DFT results

OsAl (Pm-3m) / r²SCAN + Boltzmann transport (remark: this method missed its lab check) / λ_mfp at 295 K, from ρλ/ρe-ph: 8.66 nm / electronic mean free path at 295 K, weighted by contribution to the current: 9.21 nm
Li2PtGa (F-43m, no. 216) / PBEsol + Boltzmann transport (remark: the same calculation in r2SCAN missed its lab check) / λ_mfp at 295 K, from ρλ/ρe-ph: 10.3 nm / electronic mean free path at 295 K, weighted by contribution to the current: 11.1 nm
Ta3B2 (P4/mbm) / PBEsol + Boltzmann transport (remark: the same calculation in r2SCAN missed its lab check) / phonon-limited electron mean free path at 295 K along the a axis, calculated as ρλ divided by the phonon-limited resistivity: 16.6 nm / electron mean free path λ along c at 295 K, from the ρλ product and the phonon-limited resistivity: 18.0 nm / current-weighted electron MFP along a at 295 K: 18.2 nm / λe along c (current-weighted, T = 295 K): 18.9 nm
C49 TiSi2 (Cmcm) / PBEsol + Boltzmann transport (remark: the same calculation in r2SCAN missed its lab check) / phonon-limited electron mean free path at 295 K along the a axis, calculated as ρλ divided by the phonon-limited resistivity: 13.8 nm / electron mean free path in the b direction at 295 K, as the ρλ product over the electron-phonon resistivity: 12.0 nm / electron mean free path λ along c at 295 K, from the ρλ product and the phonon-limited resistivity: 14.2 nm / current-weighted electron MFP along a at 295 K: 15.1 nm / electron mean free path along [010], weighted by contribution to the current, at 295 K: 13.1 nm / λe along c (current-weighted, T = 295 K): 15.2 nm